Calculated properties

| crystal | case | functional | mean length of the stretching bonds [Å] | Cartesian force constant between the bond's two atoms (along the bond) [eV/Å²] | share of the named motion in the band [%] |
|---|---|---|---|---|---|
| α-cristobalite SiO2(101) with 4.9 single silanols per nm² | band of the Si-O stretch of O bonded to Hf and Si (mixed with the Hf-O stretch of O bonded to Hf and Si; one mode per cell) at the reacting site before the step O-HfCl3* + H → O-HfCl2* + HCl (earlier: HfCl4 binds at O-H and loses Cl as HCl), 1.6 nm² cell | r2SCAN+rVV10 | 1.620 | 23.5 | 55 |